Simulation summary

[Mg(pz)2(SiF6)] (pz = pyrazine) with an applied strain of +2%
functional: r2SCAN-D4
binding energy Eb of adsorbed CO2: 42.9 kJ mol⁻¹
binding energy Eb of adsorbed C2H2: 47.7 kJ mol⁻¹

[Ni(SnF6)(pyrazine)2]_n
functional: r2SCAN-D4
binding energy Eb of adsorbed CO2: 66.4 kJ mol⁻¹
binding energy Eb of adsorbed C2H2: 60.0 kJ mol⁻¹
magnitude of the Xe adsorption energy: 31.1 kJ mol⁻¹